Simulation summary

formula & space group & method & maximum site-projected spin moment [Bohr magnetons] \\
\hline
CsFeGaF6 & Imma & PBE+U & 3.780 \\